Computed values

PBEsol run on Sc₂YAlN₄ (scandium yttrium aluminum nitride) [P3m1] (remark: doubtful: two programs disagree under PBEsol) finished: refractive index difference ne − no = 0.060
PBEsol run on Na₄Ba₃SrAs₄ (sodium barium strontium arsenide) [P-43m] finished: refractive index difference ne − no = 0.000
LDA+U run on CoPSe [P213] finished: refractive index difference ne − no = 0.000
r2SCAN+D4 run on AlIn₃N₄ (aluminum indium nitride) [P-43m] finished: refractive index difference ne − no = 0.000
r2SCAN run on YAgSe₂ (yttrium silver selenide) [P3m1] (remark: doubtful: two programs disagree under PBEsol) finished: refractive index difference ne − no = -0.035
r2SCAN run on LuYPSbO₈ [I-4m2] (remark: doubtful: two programs disagree under PBEsol) finished: refractive index difference ne − no = 0.109
PBEsol run on Mg₂Sc₃AlO₈ (magnesium scandium aluminum oxide) [R-3m] finished: refractive index difference ne − no = -0.064
PBEsol run on GaB₃N₄ [P-43m] finished: refractive index difference ne − no = 0.000
PBEsol run on ZnCd₃S₄ (zinc cadmium sulfide) [P-43m] finished: refractive index difference ne − no = 0.000
PBEsol run on NiAs-type MgTe [P6₃/mmc] (remark: doubtful: two programs disagree under PBEsol) finished: refractive index difference ne − no = 0.031
LDA run on Mg₃HgTe₄ (magnesium mercury telluride) [P-43m] finished: refractive index difference ne − no = 0.000
PBEsol run on NaLi2As [Fm-3m], on the lattice of NaLi2Sb finished: refractive index difference ne − no = 0.000
LDA run on cubic CdS [F-43m] finished: refractive index difference ne − no = 0.000 [lab value: CdS (P63mc): size of the birefringence 0.017 (single crystal, at 1400 nm)]